We ran optB88-vdW+U on an Ag atom occupying a Mo lattice site (Ag(Mo)) in tetragonal barium molybdate (1 out of 4) and found that its net spin moment of the cell is 3 μB and its largest spin moment on one atom is 0.561 μB.
We ran DFT (PBEsol) on a neutral Zn monovacancy (V(Zn)) (4-fold site) in zinc orthotitanate (space group #74) (28-atom simulation cell) (remark: doubtful: the moment doesn't fit the electron count, so bands are partly filled on this k-mesh) and found that its net spin moment of the cell is 1.162 μB and its largest spin moment on one atom is 0.127 μB.
When Rh substituting for Cu in delafossite ScCuO2 (space group R-3m) (1 in 13) is calculated with DFT (r2SCAN) (remark: doubtful), the net spin moment of the cell is 0.000 μB and the largest spin moment on one atom is 0.000 μB.
When a Na atom occupying a Sr lattice site (Na(Sr)) (4-fold site) in strontium hafnate (space group #63) (dopant: Na, 25%) is calculated with DFT (PBEsol), the net spin moment of the cell is 0.986 μB and the largest spin moment on one atom is 0.118 μB.
We ran r2SCAN+rVV10 on a vanadium atom occupying a Ge lattice site in GeAs₂Te₄ (space group #166) (1 out of 4) and found that its net spin moment of the cell is 3 μB and its largest spin moment on one atom is 2.664 μB.
When Pd substituting for Mg (site 1 of 2) in beta-MgMoO4 (space group C2/m) (1 in 4) is calculated with r2SCAN+rVV10, the net spin moment of the cell is 2 μB and the largest spin moment on one atom is 1.336 μB.
We ran DFT (PBEsol) on V substituting for Hf in HfO2 (space group P42/nmc) (1 in 16) and found that its net spin moment of the cell is 1 μB and its largest spin moment on one atom is 0.780 μB.
When a Br atom occupying an O lattice site (Br(O)) (3-fold site) in orthorhombic copper germanate (space group #51) (1 out of 18) is calculated with DFT (LDA) (remark: not the ground state; doubtful: the moment doesn't fit the electron count, so bands are partly filled on this k-mesh), the net spin moment of the cell is 0.799 μB and the largest spin moment on one atom is 0.489 μB.
When As substituting for C in MgCN2 (space group R-3m) (1 in 8) is calculated with DFT (r2SCAN), the net spin moment of the cell is 1 μB and the largest spin moment on one atom is 0.241 μB.
We ran r2SCAN+D3(BJ)-ATM on K substituting for Ca in titanite-type CaGe2O5 (space group C2/c) (1 in 4) and found that its net spin moment of the cell is 1 μB and its largest spin moment on one atom is 0.698 μB.
When a neutral O monovacancy (V(O)) (2-fold site) in a sheet of copper(II) sulfate (24-atom simulation cell) is calculated with TM, the net spin moment of the cell is 4 μB and the largest spin moment on one atom is 0.632 μB.
We ran hybrid DFT (HSE06) on a neutral Ba interstitial (Baᵢ) in Ru₂ScBa₃O₉ (space group #164) (30-atom simulation cell) and found that its net spin moment of the cell is 0.000 μB and its largest spin moment on one atom is 1.592 μB.
When a neutral Rb vacancy in RbAgF2 (space group R-3m) (28-atom cell) is calculated with r2SCAN+D3(BJ), the net spin moment of the cell is 1 μB and the largest spin moment on one atom is 0.104 μB.
We ran DFT (r2SCAN) on a neutral S monovacancy (V(S)) (site 2 of 5) in ordered Hf₀.₈Zr₀.₂S₂ (space group #164) (60-atom simulation cell) (remark: doubtful: the moment doesn't fit the electron count, so bands are partly filled on this k-mesh) and found that its net spin moment of the cell is 1.192 μB and its largest spin moment on one atom is 0.110 μB.
When a Hf atom occupying an In lattice site (Hf(In)) (site 2 of 2) in Al₂In₂BAs₅ (space group #160) (1 out of 8) is calculated with mBEEF (remark: doubtful: the moment doesn't fit the electron count, so bands are partly filled on this k-mesh), the net spin moment of the cell is 0.779 μB and the largest spin moment on one atom is 0.390 μB.
When an As atom occupying a S lattice site (As(S)) in Al₂CoS₄ (space group #141) (1 out of 16) is calculated with r2SCAN+rVV10 (remark: not the ground state; doubtful: the moment doesn't fit the electron count, so bands are partly filled on this k-mesh), the net spin moment of the cell is 11.64 μB and the largest spin moment on one atom is 2.422 μB.